Simulation summary

When an oxygen atom occupying a nitrogen lattice site (O_N) in Zr₈C₅N₃ (R-3m, #166) (1 out of 6) is calculated with r2SCAN, the DOS near E_F (about ±0.4 eV) is 0.234 states/eV per atom. We ran SevenNet-0 (machine-learned potential) on a neutral aluminum-on-silver antisite (Al_Ag) (5-fold site) in Al₄Ag₃AuSr₂ (P-4m2, #115) (pure-element reservoirs, 30-atom supercell) and found that its ΔE_f is -0.11 eV.